Computed values

initially clean buckled-dimer Si(100)-p(2×2) with 10.2 Cl atoms added per nm², one impact of a neutral 25 eV Ar atom, incident along the normal, aimed at a point 0.1 Å from the highest Si atom, on a line that passes 1.85 Å from Cl 1.0 Å above the top and 0.10 Å from Si at the top, slab at 0 K by RPBE on r2SCAN geometries (remark: not checked against measurements; one trajectory, not a mean) -> lasting energy change (of the relaxed slab and whatever left it, at rest, over the untouched slab and the free projectile) 1.00 eV
fluorinated monoclinic HfO2(-111) at a coverage of 18.3 F nm⁻², one impact of a neutral 25 eV F atom, incident along the normal, on a line that passes 1.14 Å from F 1.0 Å above the top and 1.30 Å from Hf 0.5 Å below the top, slab at 0 K by RPBE on r2SCAN geometries (remark: not checked against measurements; one trajectory, not a mean) -> lasting energy change (of the relaxed slab holding the F and whatever left it, at rest, over the untouched slab and the free projectile) -0.62 eV